DFT results

r²SCAN gives mode I cleavage on (101) in tetragonal titania in P42/mnm, No. 136 (rutile structure, cleaved between atomic layers 0.97 Å apart, both surfaces O-terminated) a rigid-body separation energy E_sep at a crack opening of 1.05 Å of 2.739 J/m², a rigid-body separation energy E_sep at a crack opening of 1.4 Å of 3.245 J/m², a rigid-body separation energy E_sep at a crack opening of 1.9 Å of 3.626 J/m², a rigid-body separation energy E_sep at a crack opening of 2.6 Å of 3.841 J/m², a rigid-body separation energy E_sep at a crack opening of 3.6 Å of 3.927 J/m² and an unrelaxed cleavage energy at full separation of 3.945 J/m².
r²SCAN predicts that mode I cleavage on (111) in cubic lead(II) telluride in Fm-3m, No. 225 (fracture surfaces ending in Te and Pb layers respectively, originally 1.89 Å apart) has a rigid-body separation energy E_sep at a crack opening of 1.05 Å of 0.750 J/m², a rigid-body separation energy E_sep at a crack opening of 1.4 Å of 1.085 J/m², a rigid-body separation energy E_sep at a crack opening of 1.9 Å of 1.467 J/m², a rigid-body separation energy E_sep at a crack opening of 2.6 Å of 1.773 J/m² and a rigid-body separation energy E_sep at a crack opening of 3.6 Å of 1.950 J/m².
r²SCAN predicts that (10-10) cleavage through a layer of substitutional In on Ga sites in hexagonal gallium(III) nitride in P63mc, No. 186 (wurtzite, 1.51 In atoms/nm² (1 per 4 primitive surface cells), charge-neutral supercell, cleaved across an interlayer spacing of 1.84 Å, both faces terminated by Ga and N) has an unrelaxed cleavage energy at full separation of 4.655 J/m².
r²SCAN gives cleavage along a (111) plane decorated with H interstitials in cubic iridium in Fm-3m, No. 225 (1 H per 2 primitive in-plane unit cells (planar density 7.82 × 10¹⁴ cm⁻²), electrically neutral cell, fracture plane between layers initially 2.22 Å apart) a rigid-body separation energy E_sep at a crack opening of 2.2 Å of 3.218 J/m² and an unrelaxed cleavage energy at full separation of 3.413 J/m².
r²SCAN gives (111) cleavage through a layer of substitutional In on Rh sites in cubic metallic rhodium in Fm-3m, No. 225 (1 In per 4 primitive in-plane unit cells (planar density 4.0 × 10¹⁴ cm⁻²), electrically neutral cell, fracture plane between layers initially 2.19 Å apart) (remark: r2SCAN probably overstates the clean faces' magnetism) an unrelaxed cleavage energy at full separation of 4.075 J/m².
r²SCAN gives mode I cleavage on (10-11) in hexagonal magnesium metal in P63/mmc, No. 194 (cleaved between atomic layers spaced 2.02 Å apart) a rigid-body separation energy E_sep at a crack opening of 0.15 Å of 0.028 J/m², a rigid-body separation energy E_sep at a crack opening of 0.3 Å of 0.101 J/m², a rigid-body separation energy E_sep at a crack opening of 0.45 Å of 0.203 J/m², a rigid-body separation energy E_sep at a crack opening of 0.6 Å of 0.321 J/m², a rigid-body separation energy E_sep at a crack opening of 0.74 Å of 0.437 J/m² and a rigid-body separation energy E_sep at a crack opening of 0.8 Å of 0.487 J/m².
r²SCAN predicts that mode I cleavage on (211) in cubic iron monoaluminide in Pm-3m, No. 221 (cleaved between atomic layers 1.16 Å apart, each surface terminated by both Fe and Al) (remark: a lower, probably false magnetic state was set aside) has a rigid-body separation energy E_sep at a crack opening of 0.15 Å of 0.164 J/m², a rigid-body separation energy E_sep at a crack opening of 0.3 Å of 0.560 J/m², a rigid-body separation energy E_sep at a crack opening of 0.45 Å of 1.080 J/m², a rigid-body separation energy E_sep at a crack opening of 0.6 Å of 1.649 J/m², a rigid-body separation energy E_sep at a crack opening of 0.8 Å of 2.407 J/m² and a rigid-body separation energy E_sep at a crack opening of 1.05 Å of 3.269 J/m².
r²SCAN gives mode I cleavage on (110) in cubic cobalt monosilicide in P213, No. 198 (B20 structure, split where atomic planes are 0.39 Å apart, Si exposed on either face) (remark: r2SCAN probably overstates the clean faces' magnetism) a rigid-body separation energy E_sep at a crack opening of 0.15 Å of 0.179 J/m², a rigid-body separation energy E_sep at a crack opening of 0.3 Å of 0.607 J/m², a rigid-body separation energy E_sep at a crack opening of 0.45 Å of 1.157 J/m², a rigid-body separation energy E_sep at a crack opening of 0.52 Å of 1.428 J/m², a rigid-body separation energy E_sep at a crack opening of 0.6 Å of 1.739 J/m² and a rigid-body separation energy E_sep at a crack opening of 0.8 Å of 2.464 J/m².